First-principles data

| Crystal | Space group | System | Theory | Remark | Result |
|---|---|---|---|---|---|
| Y$_{8}$GeSe$_{3}$S$_{3}$ | R$\bar{3}$m | neutral C at an interstitial site, 30-atom cell | HSE06 | - | N(E) within ~0.4 eV of E$_{F}$ 0.325 states/eV per atom |
| In$_{2}$Pt$_{2}$Sr | P2$_{1}$/m | - | PBEsol | - | N(E) within ~0.4 eV of E$_{F}$ 0.473 states/eV per atom; G$_{VRH}$ 16.46 GPa; Hill Young's modulus E$_{H}$ 46.57 GPa; VRH Poisson's ratio 0.415 |
| antiperovskite PdCo$_{3}$N | - | neutral Co antisite on the Pd site, 35-atom cell | N12 | - | N(E) within ~0.4 eV of E$_{F}$ 1.248 states/eV per atom; spin polarization P close to the Fermi level -58.24 %; total magnetization of the cell 35.21 Bohr magnetons; maximum site-projected spin moment 1.915 Bohr magnetons |
| Ga$_{4}$PtRu$_{2}$ | I4/mmm | - | WC | - | N(E) within ~0.4 eV of E$_{F}$ 0.422 states/eV per atom |
| Pt$_{2}$B | P6$_{3}$/mmc | Ti on the Pt site, 1 in 16 | optB88-vdW | - | N(E) within ~0.4 eV of E$_{F}$ 0.507 states/eV per atom |
| Mo$_{3}$VN$_{4}$ | P$\bar{6}$m2 | - | PBEsol | - | N(E) within ~0.4 eV of E$_{F}$ 0.509 states/eV per atom; enthalpy of mixing ΔH$_{mix}$ from the P$\bar{6}$m2 end members MoN and VN -11.89 meV/atom |
| Zr$_{5}$Si$_{3}$N | P$\bar{3}$1m | neutral Zr vacancy (17-fold site), 54-atom cell | PBEsol | - | N(E) within ~0.4 eV of E$_{F}$ 0.458 states/eV per atom |
| IrAu2Zn6 | C2/m | - | r2SCAN | - | N(E) within ~0.4 eV of E$_{F}$ 0.250 states/eV per atom |
| CoMn | Pmma | - | LDA | - | N(E) within ~0.4 eV of E$_{F}$ 1.142 states/eV per atom |
| Zr$_{2}$Ti$_{4}$C$_{5}$ | R$\bar{3}$m | neutral Ti self-interstitial, 33-atom cell | r2SCAN+SOC | - | N(E) within ~0.4 eV of E$_{F}$ 0.508 states/eV per atom |
| MnYC$_{2}$ | P6$_{3}$/mmc | Ge on the C site, 1 in 16 | HSE06 | - | N(E) within ~0.4 eV of E$_{F}$ 0.197 states/eV per atom; spin polarization P close to the Fermi level -24.98 %; total magnetization of the cell 27.32 Bohr magnetons; maximum site-projected spin moment 3.736 Bohr magnetons |
| NiRhSi$_{2}$ | P4mm | Pt on the Ni site, 1 in 8 | r2SCAN | - | N(E) within ~0.4 eV of E$_{F}$ 0.347 states/eV per atom |
| Ru$_{3}$Nb | I4/mmm | Ir on the Ru site (site 2 of 2), 1 in 24 | MS-B86bl | - | N(E) within ~0.4 eV of E$_{F}$ 1.010 states/eV per atom |
| Mo$_{8}$WNb$_{2}$ | C2/m | - | SG4 | - | N(E) within ~0.4 eV of E$_{F}$ 0.535 states/eV per atom |
| Sn$_{3}$Mg$_{4}$Ba$_{2}$Sb | P$\bar{4}$m2 | neutral Ar at an interstitial site, 30-atom cell | r2SCAN+SOC | doubtful | N(E) within ~0.4 eV of E$_{F}$ 0.223 states/eV per atom |
| La$_{4}$PoTe$_{3}$ | Pm$\bar{3}$m | Sn on the Po site, 1 in 4 | HSE06 | - | N(E) within ~0.4 eV of E$_{F}$ 0.536 states/eV per atom |
| Sc5SiTe4 | I4/m | Ge substituting for Si, 1 in 4 | HSE06 | - | N(E) within ~0.4 eV of E$_{F}$ 0.422 states/eV per atom |
| Ti6VMoC4 | R3m | - | HSE06 | - | N(E) within ~0.4 eV of E$_{F}$ 0.516 states/eV per atom |
| 6H-FeBaO$_{3}$ | P6$_{3}$/mmc | Li on the Fe site (site 2 of 2), 1 in 6 | r2SCAN+rVV10 | - | N(E) within ~0.4 eV of E$_{F}$ 0.097 states/eV per atom; spin polarization P close to the Fermi level 21.45 %; total magnetization of the cell 17 Bohr magnetons; maximum site-projected spin moment 3.697 Bohr magnetons |
| Pt$_{5}$CoW$_{2}$ | Amm2 | - | PBEsol | - | N(E) within ~0.4 eV of E$_{F}$ 0.790 states/eV per atom; enthalpy of mixing ΔH$_{mix}$ from the P63/mmc end members WCo$_{3}$ and WPt$_{3}$ 19.43 meV/atom |
| SnAg$_{2}$Ba$_{5}$ | Fmmm | neutral Ba vacancy (site 1 of 3), 32-atom cell | LDA | - | N(E) within ~0.4 eV of E$_{F}$ 0.820 states/eV per atom |
| VTi$_{4}$ZrN$_{6}$ | P1 | neutral Ti vacancy (site 3 of 4), 36-atom cell | HSE06 | - | N(E) within ~0.4 eV of E$_{F}$ 0.283 states/eV per atom |
| Al$_{2}$ZnPdSc$_{4}$ | R$\bar{3}$m | - | BEEF-vdW | - | N(E) within ~0.4 eV of E$_{F}$ 0.721 states/eV per atom |
| Hf$_{2}$Se$_{3}$ | R$\bar{3}$ | - | r2SCAN | - | N(E) within ~0.4 eV of E$_{F}$ 0.389 states/eV per atom |
| WP$_{2}$ | Cmc2$_{1}$ | Cr on the W site, 1 in 12 | HSE06 | - | N(E) within ~0.4 eV of E$_{F}$ 0.128 states/eV per atom |
| Nb$_{3}$Ta$_{2}$HfN$_{6}$ | P$\bar{6}$m2 | neutral C at an interstitial site, 48-atom cell | r2SCAN+SOC | - | N(E) within ~0.4 eV of E$_{F}$ 0.218 states/eV per atom |
| CuInGe2O6 | R3 | - | LAK | - | N(E) within ~0.4 eV of E$_{F}$ 0.663 states/eV per atom |
| Ca2Cu4GeAs3 | C222 | - | vdW-DF3-opt1 | - | N(E) within ~0.4 eV of E$_{F}$ 0.284 states/eV per atom |
| Al$_{2}$Ag$_{3}$La | P6/mmm | Zn on the Al site, 1 in 12 | HISS | - | N(E) within ~0.4 eV of E$_{F}$ 0.439 states/eV per atom |
| InCu$_{2}$ | Fd$\bar{3}$m | - | HSE06 | doubtful | N(E) within ~0.4 eV of E$_{F}$ 0.228 states/eV per atom |
| YZnSn | P63/mmc | In substituting for Sn, 1 in 12 | LDA | - | N(E) within ~0.4 eV of E$_{F}$ 0.201 states/eV per atom |
| Zr$_{4}$AsSe$_{5}$ | C2/m | - | TM | - | N(E) within ~0.4 eV of E$_{F}$ 0.393 states/eV per atom |